First-principles data

formula & space group & theory & result \\
\hline
C4H7CuNO5 & P21/c & r²SCAN+rVV10 & n-type DOS effective mass 5.4 m_e; effective density of states in the conduction band at 300 K 3.2e+20 per cm³; energy separation to the next conduction band of the same spin 0.00 eV; E$_{CBM}$(opposite spin) − E$_{CBM}$ 2.63 eV; hole mass 7.1 m_e; m$_{dh}$* 8.3 m_e \\
C11H18N2O3S2 & P-1 & r²SCAN+rVV10 & n-type DOS effective mass 3.4 m_e; effective density of states in the conduction band at 300 K 1.5e+20 per cm³; gap to the next-higher conduction band 0.14 eV; hole mass 32 m_e; m$_{dh}$* 11 m_e; effective density of states in the valence band at 300 K 9.6e+20 per cm³ \\
UHSe2 & R3m & r²SCAN+rVV10 & n-type DOS effective mass 12 m_e; effective density of states in the conduction band at 300 K 9.8e+20 per cm³; energy separation to the next conduction band of the same spin 0.21 eV; hole mass 6.2 m_e; m$_{dh}$* 6.0 m_e; effective density of states in the valence band at 300 K 3.7e+20 per cm³ \\
kieserite-type ZnSeO$_4$·H$_2$O & - & DFT-r2SCAN & n-type DOS effective mass 0.48 m_e; effective density of states in the conduction band at 300 K 8.3e+18 per cm³; gap to the next-higher conduction band 1.48 eV; hole mass 2.9 m_e; m$_{dh}$* 4.9 m_e; effective density of states in the valence band at 300 K 2.8e+20 per cm³ \\